Simulation summary

| formula | system | method | remark | result |
|---|---|---|---|---|
| α-cristobalite SiO2(101) with 4.9 single silanols per nm² | etch step (*O)3SiBr + HCl(g) → (*O)2SiBrCl + *OH (HCl breaking the Si-O back bond), 1.63 nm² cell | rev-vdW-DF2//r2SCAN+rVV10 | not checked against measurements | initial-state adsorption energy E_ad (negative for binding) -0.32 eV; product energy relative to the separated reactants 0.93 eV; net energy change from non-interacting reactants to product at the preferred site among those tested 0.10 eV |
| dimer-reconstructed Si(100)-(2×1) surface with each dimer atom capped by one Cl | etch step Cl2(g) → Cl (held as an anion, near the surface but with no covalent bond to it) + Cl (on the site's own Si and its neighbour Si), with the surface's Si-Si (the named bond) parted (the first reaction of Cl2 near the Si-Si dimer bond of (*Si)2(*SiCl)SiCl), 1.18 nm² surface cell | r2SCAN+rVV10 | not checked against measurements | binding energy of the reactant on the surface before reaction (negative if bound) -0.18 eV; reaction energy relative to the separated reactants -0.27 eV |